{"compound": "V2CGa", "space_group": "R-3m", "method": "DFT (PBEsol)", "calculated band-gap energy [eV]": 0.0}
{"compound": "BaBSe3", "space_group": "P1", "system": "cell parameters taken from BaBS3", "method": "r2SCAN0", "calculated band-gap energy [eV]": 2.5}
{"compound": "Sr2In3Sn", "space_group": "Cm", "method": "HSE06 hybrid DFT", "calculated band-gap energy [eV]": 0.0}
{"compound": "KAlTe2", "space_group": "C2", "method": "r2SCAN meta-GGA", "calculated band-gap energy [eV]": 2.6}
{"compound": "YZn2Ge", "space_group": "Amm2", "method": "HSE06 hybrid DFT", "calculated band-gap energy [eV]": 0.0}
{"compound": "HfMgB4", "space_group": "P6/mmm", "system": "1/1 superlattice", "method": "HSE06 hybrid DFT", "calculated band-gap energy [eV]": 0.0}
{"compound": "Re2MoS3Se2Te", "space_group": "Cm", "method": "rVV10", "remark": "doubtful: the gap is so narrow that the bands may be crossed or inverted", "calculated band-gap energy [eV]": 0.1}
{"compound": "LiTiRhSn", "space_group": "F-43m", "method": "GW (G0W0 from PBEsol)", "calculated band-gap energy [eV]": 1.3}
{"compound": "Cd2Si2P3Sb", "space_group": "C2", "system": "cell parameters taken from Cd2Si2P3As", "method": "HISS", "calculated band-gap energy [eV]": 1.6}
{"compound": "rhombohedral Bi2Se3", "system": "uniaxial ε_[0001] = -4.5%, ε⊥ = 0", "observed": "unstrained Bi2Se3 (tetradymite, R-3m): band gap = 0.27 eV (298 K)", "method": "HSEsol", "calculated band-gap energy [eV]": 0.5}
{"compound": "Ba2O2Te", "space_group": "C2/m", "method": "r2SCAN meta-GGA", "calculated band-gap energy [eV]": 1.6}
{"compound": "BaB2HfO6", "space_group": "R-3", "method": "HSE06 hybrid DFT", "calculated band-gap energy [eV]": 6.7}
{"compound": "TiSi3C4", "space_group": "P3m1", "system": "+0.8% [0001] uniaxial strain", "method": "TASK", "calculated band-gap energy [eV]": 1.4}
{"compound": "YSn3As4", "space_group": "Pm-3m", "method": "HSE06 hybrid DFT", "calculated band-gap energy [eV]": 0.0}
{"compound": "In3GaTe2Se2", "space_group": "R3m", "system": "+1.5% [1-100]/[11-20] shear strain", "method": "PBE0+SOC", "calculated band-gap energy [eV]": 0.9}
{"compound": "ScNi2P2", "space_group": "P-3m1", "method": "HSE06 hybrid DFT", "calculated band-gap energy [eV]": 0.0}
{"compound": "Mg2TeSe", "space_group": "P-4m2", "method": "HSE06 hybrid DFT", "calculated band-gap energy [eV]": 2.8}
{"compound": "Cs4Na2PAs", "space_group": "P-6m2", "method": "DFT (PBEsol)", "calculated band-gap energy [eV]": 0.4}
{"compound": "WCo8", "space_group": "I4/mmm", "method": "optB88-vdW", "calculated band-gap energy [eV]": 0.0}
{"compound": "SiC2As4", "space_group": "Pn-3m", "method": "HSE06 hybrid DFT", "calculated band-gap energy [eV]": 0.0}
{"compound": "zinc-blende CdS", "space_group": "F-43m", "system": "+1% [001] uniaxial strain", "observed": "unstrained CdS (sphalerite, F-43m): band gap = 2.42 eV (298 K)", "method": "HISS", "calculated band-gap energy [eV]": 2.6}
{"compound": "ScSH", "space_group": "P-6m2", "method": "WC", "calculated band-gap energy [eV]": 0.8}
{"compound": "B2 CoAl", "space_group": "Pm-3m", "observed": "band gap = 0 eV (metallic, no gap)", "method": "PBEsol+SOC", "calculated band-gap energy [eV]": 0.0}
{"compound": "VCr3B2", "space_group": "Fmm2", "system": "uniaxial ε_[001] = +1.6%, ε⊥ = 0", "method": "HSE06 hybrid DFT", "calculated band-gap energy [eV]": 0.0}
{"compound": "NaTaOCl4", "space_group": "C2", "system": "-2.4% biaxial (100) strain at constant perpendicular cell length", "method": "HSE06+D3(BJ)", "calculated band-gap energy [eV]": 4.0}
{"compound": "CsNbO3", "space_group": "R3m", "method": "DD-r2SCANH", "calculated band-gap energy [eV]": 5.3}
{"compound": "Sc3S4", "space_group": "I4/mmm", "system": "+1.6% biaxial strain in the (100) plane", "method": "HSE06 hybrid DFT", "calculated band-gap energy [eV]": 0.0}
{"compound": "CdHg5Te6", "space_group": "P3m1", "system": "+1.6% [0001] uniaxial strain", "method": "BEEF-vdW", "calculated band-gap energy [eV]": 0.0}
{"compound": "PbZnBr2I2", "space_group": "C2/m", "method": "r2SCAN+rVV10", "calculated band-gap energy [eV]": 2.6}
{"compound": "Pb3CdS2Se2", "space_group": "R3m", "system": "+1.2% [11-20]/[1-100] shear strain", "method": "r2SCAN meta-GGA", "calculated band-gap energy [eV]": 0.8}
{"compound": "L21 ScCu2In", "method": "LDA+U", "calculated band-gap energy [eV]": 0.0}
{"compound": "TaVC", "space_group": "P31m", "method": "r2SCAN meta-GGA", "calculated band-gap energy [eV]": 0.0}